First-principles data

Task: estimate the PBEsol result for HfZrSiGeO8 (I-4) (remark: doubtful: it includes the strain energy of another functional's geometry).
Answer: mixing enthalpy with respect to I-4 HfZrGe2O8 and I-4 HfZrSi2O8 4.925 meV per atom